Simulation summary

Crystal, Case, Method, Remark, ⁷¹Ga QCC (C_Q) [MHz]
amorphous InGaZnO4 (cooled at 3 K/ps), "Ga atom (bonded to 4 O at 1.82 to 1.93 Å), defect-free, quenched sample 2", LAK on r2SCAN geometries, such values missed their lab check; a learned potential made the glass, 15.6